NiSbTe (Pmn21), (011) surface, ending in half a plane of Te over Sb
functional: r2SCAN
work function: 4.8 eV